Computed values

GeHf2O8Si (C2/m) / PBE / density ρ: 7.507 g cm⁻³ / nearest-neighbor distance averaged over all atoms: 1.886 Å / a-axis lattice constant: 9.242 Å / b: 6.048 Å / unit-cell edge length c: 4.637 Å / β (conventional cell): 91.28 °
Al2Pt8Te (P4/mmm) / PBEsol / density ρ: 16.55 g cm⁻³ / nearest-neighbor distance averaged over all atoms: 2.724 Å / a-axis lattice constant: 3.919 Å / unit-cell edge length c: 11.38 Å / average of the 12 shortest interatomic distances from the Al site: 2.746 Å
B2Hf3 (P63/mmc) / PBE / density ρ: 10.86 g cm⁻³ / nearest-neighbor distance averaged over all atoms: 2.335 Å / a-axis lattice constant: 3.387 Å / unit-cell edge length c: 17.15 Å / average of the 6 shortest interatomic distances from the B site: 2.373 Å
beta′-AgZn / PBEsol / density ρ: 9.497 g cm⁻³ / nearest-neighbor distance averaged over all atoms: 2.700 Å / a-axis lattice constant: 3.117 Å / average of the 8 shortest interatomic distances from the Zn site: 2.700 Å [measured: a = 3.15 Å (β, CsCl type)]